Simulation summary

CsPt2O3 (space group R-3m) by DD-r2SCANH with spin-orbit coupling => computed band gap 2.22 eV